Calculated properties

[rev-vdW-DF2] Zn_Pd in the outermost atomic layer of Pd(100) (remark: this method missed its lab check on pure metals): substitution energy of Zn for Pd relative to bulk Zn and bulk Pd = -1.42 eV, E_seg (vs. equivalent site 3.9 Å deep, negative when this site is preferred) = 0.05 eV
[harmonic transition-state theory on r2SCAN+rVV10//rev-vdW-DF2] dissociation step *CH3N(CH)CH2 → *CH3NCH + *CH2 on the (111) facet of Cu (remark: the same calculation in rev-vdW-DF2 missed its lab check on barriers): log10(k_f/s⁻¹) at 200 °C = 0.8, log10(k_f/s⁻¹) at 300 °C = 3.0, log10(k_f/s⁻¹) at 400 °C = 4.5, log₁₀(k_−1/s⁻¹), reverse step, per site with θ = 1 for each reacting adsorbate, T = 300 °C = 3.7
[r2SCAN+rVV10] SnF4 bulk phase (I4/mmm), etch reaction SnF4(s) + CH3OH(g) → SnF3(OCH3)(g) + HF(g): energy change of the overall reaction per etched atom = 2.35 eV
[transition-state theory with Eckart tunneling on ωB97M-V//ωB97X-D3(BJ)] gas-phase reaction MoH2Cp2 + Si(OH)(NH2)3 → MoH2(OSi(NH2)3)Cp + CpH, second reactant: a molecular model of a silanol on nitride; surface modeled: silicon nitride (remark: not checked against measurements): log10 of the bimolecular rate constant in cm³/(molecule·s) at 100 °C (high-pressure limit) = -39.5, log10 of the bimolecular rate constant in cm³/(molecule·s) at 200 °C (high-pressure limit) = -34.7, log10 of the bimolecular rate constant in cm³/(molecule·s) at 300 °C (high-pressure limit) = -31.5, log10 of the bimolecular rate constant in cm³/(molecule·s) at 400 °C (high-pressure limit) = -29.3
[rev-vdW-DF2] loss of H from cyclo[C(C(C)(CH2))CCHC(CH3)(O)CHCH]* to the surface, giving cyclo[C(C(C)(CH2))CCC(CH3)(O)CHCH]* + H*, on Ru(10-11) (remark: this method missed its lab check): E_a from the adsorbed reactant = 0.60 eV
[rev-vdW-DF2] Hf(HI)(NH)I adsorbed on the Hf/N-terminated HfN(100) surface (remark: the program warned about an electronic state; some starts fell apart, so it may be short-lived): nearest surface N distance from adsorbate Hf = 2.13 Å, shortest bond from adsorbate Hf to surface Hf = 3.07 Å, nearest surface Hf distance from adsorbate I = 3.09 Å, nearest surface Hf distance from adsorbate N = 2.10 Å, maximum Hf-I bond length within the adsorbate = 2.87 Å, I–H bond length in the adsorbate = 1.89 Å
[scalar-relativistic ωB97M-V] isolated Ca⁰–Ni⁰ atom pair, lowest electronic state found, relative to the separate atoms (remark: not checked against measurements): energy relative to the separated atoms at R = 1.8 Å = 0.369 eV, energy relative to the separated atoms at R = 2 Å = -0.190 eV
[B2GP-PLYP-D3(BJ)//ωB97X-D3(BJ)] the gas-phase dissociation AlMe2(OEt) → AlMe2 + OEt (remark: not checked against measurements; a structure keeps a stray imaginary mode): BDE(0 K) = 5.00 eV
[B2GP-PLYP-D3(BJ)//ωB97X-D3(BJ)] gaseous Y(EtCp)3, name: tris(ethylcyclopentadienyl)yttrium (remark: not checked against measurements): vertical ionization energy = 6.76 eV, adiabatic ionization energy = 6.73 eV
[r²SCAN] 4H-SiC (P63mc, no. 186), Co_Si defect, on the 2b site with 4 C neighbours at a mean 1.89 Å: net atomic charge of Co from Bader analysis, defect charge state +1 = 0.85 e, net atomic charge of Co from Bader analysis, defect charge state 0 = 0.86 e, net atomic charge of Co from Bader analysis, defect charge state -2 = 0.85 e
[LAK on r2SCAN geometries] amorphous InGaZnO_x (In/Ga/Zn molar ratio 3/1/2), In atom (bonded to 6 O; 2.79 Å from the defect) at an O vacancy holding one H (charge -1; as H on metal; the missing O was bonded to 3 In and 1 Zn; nearest metals In at 1.7 Å, In at 2.1 Å, In at 2.5 Å, In at 2.7 Å and Zn at 3.7 Å) (remark: such values missed their lab check, which had only other elements; a learned potential made the glass; it may ionize in a larger cell; metals trap two of the electrons, and in HSE06 such forms are almost never as stable as charge +1): ¹¹⁵In quadrupole coupling C_Q (eQV_zz/h) = -174 MHz
[PW6B95-D3(BJ)//ωB97X-D3(BJ)] ligand-exchange intermediate for HfI4(g) + BH3(g) → HfHI3(g) + BH2I(g), singlet, with both the old and the new bonds (remark: not checked against measurements): H − H(separated reactants) at 298 K = -95.6 kJ/mol